Formula & Space group & System & Theory & Result \\
\hline
AgCuGa2Se4 & I-4 & - & r2SCAN & formation energy -0.55 eV/atom \\
MgIn2Te4 & I-42m & - & r²SCAN+rVV10 & formation energy -0.60 eV/atom \\
WZn3As4 & P1 & - & r²SCAN+rVV10 & volume 18.4 Å³/atom \\
SrRu2SiBi2 & Cm & - & r2SCAN & magnetic moment 0.00 μB/atom \\
Ti2AsF & P4bm & - & r²SCAN+rVV10 & volume 15.9 Å³/atom \\
MnPdPt & Pnma & - & r2SCAN & shear modulus 71 GPa; Young's modulus 188 GPa \\
YNiO(BO3) & P21/c & - & r²SCAN+U & largest atomic moment 1.69 μB; magnetisation 0.00 T; lead of parallel spins over the best other order -3 meV per magnetic atom \\
Sc2NiCu (201) & P2_1/m & no spin & r2SCAN & surface energy 1.52 J/m2 \\